Simulation summary

We ran r²SCAN+rVV10 on the reaction SiH3Cl(g) → SiH2Cl* + H* (dissociative adsorption) at the two atoms of the upper terrace's last dimer (bare Si and bare Si) on clean Si(001)-(2×1) terraces separated by rebonded SB steps (4.73 nm² cell) (remark: the steps were kept buckled, though a level form with spins is lower in some methods) and found that its zero-point correction to the activation barrier (from the adsorbed state) is -0.01 eV, its zero-point correction to the transition-state energy (relative to the separated reactants) is 0.01 eV, its zero-point correction to the adsorption energy before reaction is 0.02 eV and its zero-point correction to the reaction energy (from the separated reactants to the product) is 0.04 eV.